First-principles data

Calculations on K<sub>2</sub>LiS [P4/nmm, tetragonal] with PBEsol, harmonic yield a lowest optical phonon at Γ (negative if imaginary) by PBEsol of -26 cm⁻¹, a highest phonon at Γ without the LO shift by PBEsol of 405 cm⁻¹, a lowest phonon among the waves that double the cell (negative if imaginary) by PBEsol of -16 cm⁻¹, a most imaginary phonon (negative, or 0 if there is none) by PBEsol of -26 cm⁻¹ and a top of the phonon spectrum by PBEsol of 405 cm⁻¹.
Calculations on TaRuSb [F-43m] (element: Sb) with PBEsol, harmonic yield a lowest optical phonon at Γ (negative if imaginary) by PBEsol of 163 cm⁻¹, a highest phonon at Γ without the LO shift by PBEsol of 235 cm⁻¹, a lowest phonon among the waves that double the cell (negative if imaginary) by PBEsol of 102 cm⁻¹, a most imaginary phonon (negative, or 0 if there is none) by PBEsol of 0 cm⁻¹, a top of the phonon spectrum by PBEsol of 290 cm⁻¹ and a mean phonon frequency by PBEsol of 170 cm⁻¹.
Calculations on LiMgPtSn [F-43m, cubic] (element: Pt) with PBEsol, harmonic yield a lowest optical phonon at Γ (negative if imaginary) by PBEsol of 119 cm⁻¹, a highest phonon at Γ without the LO shift by PBEsol of 346 cm⁻¹, a lowest phonon among the waves that double the cell (negative if imaginary) by PBEsol of 53 cm⁻¹, a most imaginary phonon (negative, or 0 if there is none) by PBEsol of 0 cm⁻¹, a top of the phonon spectrum by PBEsol of 368 cm⁻¹ and a mean phonon frequency by PBEsol of 191 cm⁻¹.
With PBEsol, harmonic, we obtain for Zr<sub>3</sub>Ge<sub>2</sub> [P4/mbm, tetragonal] (element: Ge) a lowest optical phonon at Γ (negative if imaginary) by PBEsol of 125 cm⁻¹, a highest phonon at Γ without the LO shift by PBEsol of 261 cm⁻¹, a lowest phonon among the waves that double the cell (negative if imaginary) by PBEsol of 74 cm⁻¹, a most imaginary phonon (negative, or 0 if there is none) by PBEsol of 0 cm⁻¹, a top of the phonon spectrum by PBEsol of 261 cm⁻¹ and a mean phonon frequency by PBEsol of 176 cm⁻¹.
Calculations on HfBeSi [P6<sub>3</sub>/mmc, hexagonal] (element: Hf) with PBEsol, harmonic yield a lowest optical phonon at Γ (negative if imaginary) by PBEsol of 133 cm⁻¹, a highest phonon at Γ without the LO shift by PBEsol of 689 cm⁻¹, a lowest phonon among the waves that double the cell (negative if imaginary) by PBEsol of 90 cm⁻¹, a most imaginary phonon (negative, or 0 if there is none) by PBEsol of 0 cm⁻¹, a top of the phonon spectrum by PBEsol of 723 cm⁻¹ and a mean phonon frequency by PBEsol of 345 cm⁻¹.
With PBEsol, harmonic, we obtain for LaCo<sub>2</sub>NiB<sub>2</sub> [Cmmm, orthorhombic] a lowest optical phonon at Γ (negative if imaginary) by PBEsol of 121 cm⁻¹, a highest phonon at Γ without the LO shift by PBEsol of 560 cm⁻¹, a lowest phonon among the waves that double the cell (negative if imaginary) by PBEsol of 42 cm⁻¹, a most imaginary phonon (negative, or 0 if there is none) by PBEsol of 0 cm⁻¹, a top of the phonon spectrum by PBEsol of 613 cm⁻¹ and a mean phonon frequency by PBEsol of 278 cm⁻¹.
With PBEsol, harmonic, we obtain for BiNbS<sub>2</sub> [P6<sub>3</sub>/mmc, hexagonal] (at: M) a lowest optical phonon at Γ (negative if imaginary) by PBEsol of 15 cm⁻¹, a highest phonon at Γ without the LO shift by PBEsol of 417 cm⁻¹, a lowest phonon among the waves that double the cell (negative if imaginary) by PBEsol of 7 cm⁻¹, a most imaginary phonon (negative, or 0 if there is none) by PBEsol of 0 cm⁻¹, a top of the phonon spectrum by PBEsol of 417 cm⁻¹ and a mean phonon frequency by PBEsol of 217 cm⁻¹.
Calculations on Lu2GeTe4 [Fd-3m] with PBEsol, harmonic yield a lowest optical phonon at Γ (negative if imaginary) by PBEsol of 35 cm⁻¹, a highest phonon at Γ without the LO shift by PBEsol of 164 cm⁻¹, a lowest phonon among the waves that double the cell (negative if imaginary) by PBEsol of 14 cm⁻¹, a most imaginary phonon (negative, or 0 if there is none) by PBEsol of 0 cm⁻¹, a top of the phonon spectrum by PBEsol of 174 cm⁻¹ and a mean phonon frequency by PBEsol of 98 cm⁻¹.
Calculations on Na<sub>2</sub>BeVF<sub>6</sub> [Fm-3m, cubic] with PBEsol, harmonic yield a lowest optical phonon at Γ (negative if imaginary) by PBEsol of -120 cm⁻¹, a highest phonon at Γ without the LO shift by PBEsol of 594 cm⁻¹, a lowest phonon among the waves that double the cell (negative if imaginary) by PBEsol of -120 cm⁻¹, a most imaginary phonon (negative, or 0 if there is none) by PBEsol of -120 cm⁻¹, a top of the phonon spectrum by PBEsol of 622 cm⁻¹ and a frequency of the octahedra's tilt (negative if imaginary) by PBEsol of -120 cm⁻¹.
Calculations on Ta2AuBe2 [P4/mbm] (element: Au) with PBEsol, harmonic yield a lowest optical phonon at Γ (negative if imaginary) by PBEsol of 104 cm⁻¹, a highest phonon at Γ without the LO shift by PBEsol of 632 cm⁻¹, a lowest phonon among the waves that double the cell (negative if imaginary) by PBEsol of 79 cm⁻¹, a most imaginary phonon (negative, or 0 if there is none) by PBEsol of 0 cm⁻¹, a top of the phonon spectrum by PBEsol of 632 cm⁻¹ and a mean phonon frequency by PBEsol of 295 cm⁻¹.
With PBEsol, harmonic, we obtain for LuCuSi [P-6m2] a lowest optical phonon at Γ (negative if imaginary) by PBEsol of 136 cm⁻¹, a highest phonon at Γ without the LO shift by PBEsol of 356 cm⁻¹, a lowest phonon among the waves that double the cell (negative if imaginary) by PBEsol of -30 cm⁻¹, a most imaginary phonon (negative, or 0 if there is none) by PBEsol of -30 cm⁻¹ and a top of the phonon spectrum by PBEsol of 368 cm⁻¹.
With PBEsol, harmonic, we obtain for LiNi<sub>3</sub>O<sub>4</sub> [Cmmm, orthorhombic] a lowest optical phonon at Γ (negative if imaginary) by PBEsol of 164 cm⁻¹, a highest phonon at Γ without the LO shift by PBEsol of 510 cm⁻¹, a lowest phonon among the waves that double the cell (negative if imaginary) by PBEsol of 87 cm⁻¹, a most imaginary phonon (negative, or 0 if there is none) by PBEsol of 0 cm⁻¹, a top of the phonon spectrum by PBEsol of 530 cm⁻¹ and a mean phonon frequency by PBEsol of 306 cm⁻¹.
With PBEsol, harmonic, we obtain for CuAu<sub>2</sub>Zn [Fm-3m, cubic] (element: Zn) a lowest optical phonon at Γ (negative if imaginary) by PBEsol of 94 cm⁻¹, a highest phonon at Γ without the LO shift by PBEsol of 167 cm⁻¹, a lowest phonon among the waves that double the cell (negative if imaginary) by PBEsol of 14 cm⁻¹, a most imaginary phonon (negative, or 0 if there is none) by PBEsol of -13 cm⁻¹ and a top of the phonon spectrum by PBEsol of 188 cm⁻¹.
With PBEsol, harmonic, we obtain for HfTiH3 [Cmme] (element: H) a lowest optical phonon at Γ (negative if imaginary) by PBEsol of 117 cm⁻¹, a highest phonon at Γ without the LO shift by PBEsol of 1417 cm⁻¹, a lowest phonon among the waves that double the cell (negative if imaginary) by PBEsol of 55 cm⁻¹, a most imaginary phonon (negative, or 0 if there is none) by PBEsol of 0 cm⁻¹, a top of the phonon spectrum by PBEsol of 1421 cm⁻¹ and a mean phonon frequency by PBEsol of 825 cm⁻¹.
Calculations on Li<sub>2</sub>RhP<sub>2</sub> [P4/mbm, tetragonal] with PBEsol, harmonic yield a lowest optical phonon at Γ (negative if imaginary) by PBEsol of 134 cm⁻¹, a highest phonon at Γ without the LO shift by PBEsol of 486 cm⁻¹, a lowest phonon among the waves that double the cell (negative if imaginary) by PBEsol of 65 cm⁻¹, a most imaginary phonon (negative, or 0 if there is none) by PBEsol of 0 cm⁻¹, a top of the phonon spectrum by PBEsol of 502 cm⁻¹ and a mean phonon frequency by PBEsol of 281 cm⁻¹.
With PBEsol, harmonic, we obtain for Sr2PdO3 [Immm] a lowest optical phonon at Γ (negative if imaginary) by PBEsol of -135 cm⁻¹, a highest phonon at Γ without the LO shift by PBEsol of 645 cm⁻¹, a lowest phonon among the waves that double the cell (negative if imaginary) by PBEsol of -133 cm⁻¹, a most imaginary phonon (negative, or 0 if there is none) by PBEsol of -135 cm⁻¹ and a top of the phonon spectrum by PBEsol of 744 cm⁻¹.